First-principles data

compound  space group  case  theory  remark  result
TiNi₆Pb  P4/mmm  -  r²SCAN+rVV10  -  formation enthalpy -0.2 eV atom⁻¹
In2O2Te  I4/mmm  -  HSE12  -  calculated band gap E_g 0.0 eV
CSe₂  Pbcn  -  rev-vdW-DF2  -  V/N 29 Å^3/atom
Cd₃HgS₃Se  Amm2  -  DFT (r2SCAN)  -  V/N 26 Å^3/atom
BeZnTe₂  Cm  -  HSEsol  doubtful: it includes the strain energy of another functional's geometry  ΔE relative to the Pna21 configuration 25.47 meV atom⁻¹
InGa₂Sc₃N₆  Amm2  under biaxial strain of +2% in the (001) plane  DFT (r2SCAN)  -  longest center-to-vertex distance in the N coordination polyhedron 2.332 Å; perpendicular strain ε_⊥ along the (001) normal -2.077 %
In₂BiTe  R-3m  -  MACE-MPA-0 (machine-learned potential)  -  G_Hill 13.34 GPa; Hill Young's modulus E_H 35.95 GPa; elastic modulus C11 54.36 GPa; elastic modulus C12 28.89 GPa; elastic modulus C13 33.59 GPa; elastic modulus C33 52.16 GPa
V3Se  I-42m  +4.5% uniaxial strain along [001]  HISS  -  V/N 13 Å^3/atom